Computed values

| crystal | symmetry | theory | partial DOS of Nb 4d states at E_F per eV and Nb atom | partial DOS of Os 5d states at E_F per eV and Os atom |
|---|---|---|---|---|
| A15 Nb3Os | Pm-3n | r2SCAN meta-GGA | 0.62 | 0.38 |